DFT results

At the HSE06 level, substitutional Be in cubic diamond (C) (defect charge +1, electron spin 3/2, local symmetry close to T_d) shows a net spin magnetization summed over all Be sites of 0.33 electrons and a net spin magnetization summed over all C sites of 2.67 electrons.

At the r2SCAN+rVV10 level, a single selenium atom on a pristine suspended single-layer 1H-MoS₂ membrane (remark: r2SCAN+rVV10 missed the one such barrier measured; bonds of the sheet break open; the guest pulls one of the sheet's atoms from its place) shows a TS energy for crossing the sheet (free-atom reference) of 5.44 eV.

At the HSE06 level, substitutional Ca on the Al site adjacent to substitutional Hf on the Al site in α-Al₂O₃ (R3̄c) (charge -1, spin 1/2, about C3 symmetry, nucleus: Hf with 6 O at 2.06 to 2.13 Å, part of the defect and with the most spin) (remark: hardly checked against measurements for such a metal; the orbital term is left out, and may be large; the isotropic part lacks core polarization) shows a ¹⁷⁷Hf A-tensor eigenvalue of smallest magnitude of 35.9 MHz, a ¹⁷⁷Hf A-tensor eigenvalue of intermediate magnitude of 35.9 MHz and a ¹⁷⁷Hf principal hyperfine coupling constant (largest in magnitude) of 71.3 MHz.

At the ωB97X-D3(BJ) level, the gas-phase protolysis Cu(P(CH3)3)Cp + CH3OH → Cu(P(CH3)3)(CH3O) + CpH shows a new Cu–O bond length in the first product of 1.80 Å, a first-product Mayer bond order for the newly created Cu–O bond of 0.87, a Hirshfeld charge of Cu in the first product of 0.25 e, a d(H–C) of the new bond in the second product of 1.11 Å and a BO_Mayer(H–C) of the new bond in product 2 of 0.92.

At the LAK on r2SCAN geometries level, a Ga atom (bonded to 4 O; 2.45 Å from the defect) at interstitial H (charge +1; as a hydroxyl; nearest metals Ga at 2.4 Å, Ga at 2.5 Å, In at 2.6 Å, Ga at 2.7 Å and In at 3.0 Å) in amorphous multicomponent oxide with In, Ga and Zn cations in a mole ratio of 1:2:1 (remark: such values missed their lab check; a learned potential made the glass) shows a ⁷¹Ga NMR quadrupolar coupling parameter C_Q of 30.7 MHz.

At the r2SCAN level, Nb on Ti's site in amorphous Ti42Si8N50 (mean over sites) (remark: not checked against measurements; a learned potential made the glass; sites were chosen for an easy hop of the host's atom) shows a dopant–vacancy pair binding energy, adjacent Ti vacancy, positive if attractive of -0.03 eV and a vacancy-mediated migration barrier into an adjacent Ti vacancy of 1.28 eV.

According to r2SCAN with semicore states, an O atom (bonded to 2 In and 1 Zn at 1.95 to 2.08 Å) in amorphous In-Ga-Zn oxide (In:Ga:Zn = 2:3:1) (defect-free, quenched sample 4) (remark: such values missed their lab check; a learned potential made the glass) has a ¹⁷O quadrupolar coupling constant C_Q of 3.46 MHz.

According to r2SCAN+rVV10, the band of the bend of OH bonded to Si (one mode per cell) at the reacting site before the step O-H* + (O)2HfCl2* → (O)3HfCl* + HCl (earlier: HfCl4 binds at O-H and loses Cl as HCl, then the grafted group loses Cl as HCl to another O-H) on amorphous SiO₂ surface with 4.1 OH groups per nm² (1.5 nm² surface cell) (remark: not checked against measurements; one small patch, and a learned potential made the glass) has an IR intensity per cell with the field normal to the surface of 22 km/mol.

At the rev-vdW-DF2//r2SCAN+rVV10 level, the removal of one surface atom as LaF3(g) on rearranged fluorinated hex-La₂O₃(0001) carrying F and 1.7 adsorbed HF per nm² (1.20 nm² supercell) (remark: not checked against measurements; a rebuilt layer, which a real surface needn't reach; an upper bound) shows an energy required for removal at the least strongly held site found, any ligands being taken from the surface of 5.40 eV.

At the r2SCAN+rVV10 level, O₂ on unpassivated TiC(100) (coverage 0.82 × 10¹⁴ cm⁻², molecular state) (remark: at best metastable, as a reacted form is lower in r2SCAN+rVV10) shows a shortest O(adsorbate)-Ti(surface) bond length of 1.93 Å and a largest Δr(O–O) upon adsorption of 0.178 Å.

At the transition-state theory on RPBE//r2SCAN+rVV10 level, the reaction N-H* + SiH2Me2 → N-SiHMe2* + H2 (first ligand exchange) on β-Si₃N₄(0001) surface with 6.0 NH₂/nm² and 6.0 NH/nm² (cell area 1.50 nm²) (remark: r2SCAN+rVV10 missed its lab check on barriers) shows a common logarithm of the reaction rate in s⁻¹ per open site under 1 Torr of reactant gas at 100 °C of -26.2, a common logarithm of the reaction rate in s⁻¹ per open site under 1 Torr of reactant gas at 200 °C of -20.5, a common logarithm of the reaction rate in s⁻¹ per open site under 1 Torr of reactant gas at 300 °C of -16.8 and a common logarithm of the reaction rate in s⁻¹ per open site under 1 Torr of reactant gas at 400 °C of -14.1.

According to harmonic transition-state theory on r2SCAN+rVV10//rev-vdW-DF2, the reaction Rh(C2H4)2(acac)* → Rh(C2H4)2* + acac* on Rh(211) precovered with 7.9 O per nm² (1.78 nm² cell, acac: acetylacetonate) (remark: the same calculation in rev-vdW-DF2 missed its lab check on clean surfaces' barriers; the surface itself rearranges; the barrier may be too high, as the path starts above the reactants' lowest state; the saddle has no imaginary mode on a rigid slab; the layer rearranges into a higher form than its reference, and a lower one may exist; DFT didn't follow the whole path; the slab's lower magnetic state isn't used; may be too fast, as any rise to the separated fragments isn't counted) has a log10 k_f(200 °C) in s⁻¹ of -1.2, a log10 k_f(300 °C) in s⁻¹ of 1.3 and a log10 k_f(400 °C) in s⁻¹ of 3.0.

According to TASK, N substituting for O near the a-SiO₂/a-InGaZnO₄ interface (d_int = 1.1 Å (in a-InGaZnO₄, from interface #2)) (remark: one site in one model; shallow levels aren't counted; the defect moves or rebonds away from this site; includes a wider rearrangement of the stack; a more oxidized form may be more stable; a charge that is stable in HSE06 wasn't tried in r2SCAN) has a stable charge state at the a-InGaZnO₄ VBM of 5 e and a stable charge state with the Fermi level at the conduction band minimum of a-InGaZnO₄ of -1 e.

At the r2SCAN level, an In atom (bonded to 5 O and 1 H; to 6 O without the defect; 1.95 Å from the defect) at an O vacancy holding one H (charge -1; as H on metal; the missing O was bonded to 2 In and 1 Ga; nearest metals In at 1.9 Å, In at 2.1 Å, Ga at 2.4 Å, Ga at 3.3 Å and Ga at 3.4 Å) in amorphous multicomponent oxide with In, Ga and Zn cations in a mole ratio of 3:2:1 (remark: such values missed their lab check, which had only other elements; a learned potential made the glass; it may ionize in a larger cell; metals trap two of the electrons, and in HSE06 such forms are almost never as stable as charge +1) shows a C_Q (e²qQ/h) of ¹¹⁵In of 90 MHz and an electric-field-gradient (EFG) asymmetry η of 0.33.

According to r2SCAN+rVV10//rev-vdW-DF2, SiH₃CH₃(ad) → SiH₂CH₃(ad) + H(ad) on Co/Si-terminated CoSi(100) precovered with CH₃ at 6.8 × 10¹⁴ cm⁻² (supercell area of 1.17 nm²) (remark: the same calculation in rev-vdW-DF2 missed its lab check on clean surfaces' barriers; the layer rearranges into a higher form than its reference, and a lower one may exist; the slab's lower magnetic state isn't used) has a transition-state energy relative to the adsorbed reactant of 0.25 eV, a reverse barrier referenced to the products adsorbed separately of 0.60 eV and a ΔE_TS relative to the clean surface (gas-phase reference for both) of 0.92 eV.

According to r2SCAN, the 18 Ga atoms in amorphous multicomponent oxide with In, Ga and Zn cations in a mole ratio of 1:1:2 (undefected host, quenched structure no. 7) (remark: not checked against measurements; a learned potential made the glass) has a SD over atoms of the Ga 1s chemical shift (initial state) of 0.22 eV, an initial-state min(E_B) − ⟨E_B⟩ for Ga 1s of -0.56 eV and a most positive initial-state Ga 1s chemical shift from the average binding energy of these gallium atoms of 0.36 eV.